Simulation summary

At the r2SCAN meta-GGA level, Co substituting for Ga in L12 Fe3Ga (Pm-3m) (1 in 8) shows a substitution energy of 1.07 eV.

At the HSE06 hybrid DFT level, the Ta4Al2CN (11-20) surface (No. 164) (film thickness 6.0 Å) shows a work function of 3.77 eV.

At the MACE-MPA-0 (machine-learned potential) level, Hf2Zr2V3Fe3W2 (No. 160) shows a shear modulus (Hill average) of 55.44 GPa, a Young's modulus (Hill average) of 149.0 GPa, a highest zone-centre vibration of the computed cell of 275.9 cm⁻¹, an energy of mixing from Zr4V3Fe3W2 and Hf4V3Fe3W2 in the R-3m structure of 0.087 meV/atom, a Poisson's ratio (Hill average) of 0.344 and a longitudinal speed of sound in a polycrystal of 4.722 km/s.

According to HSE06 hybrid DFT, the BaCaPb (101) surface (No. 129) (film thickness 8.9 Å) (remark: doubtful: the gap is so narrow that the bands may be crossed or inverted) has a computed band gap of 0.11 eV.

According to r2SCAN meta-GGA, Hg_Au (next to 4 In and 4 Sb) in Au3In3BiSb2 (No. 156) (1 out of 12) has a lattice constant a of 4.631 Å, a lattice constant c of 12.56 Å, a mean distance from the doped site to its 8 nearest neighbours of 3.050 Å and a change in volume per atom of 1.364 %.

According to HSE03, the Rh2Ni (010) surface (No. 59) (film thickness 9.2 Å) (remark: doubtful) has a magnetic moment of 1.20 μB per atom.

At the DFT-LDA level, Ba3Cu2Si4 (No. 12) shows a density of states within about 0.2 eV of the Fermi level of 0.601 states/eV per atom.

According to DFT-LDA, the U2CrN3 (010) surface (No. 71) (film thickness 5.5 Å) has a density of states within about 0.2 eV of the Fermi level of 1.396 states/eV per atom, a spin polarisation near the Fermi level of 36.76 % and a largest spin moment on one atom of 2.259 μB.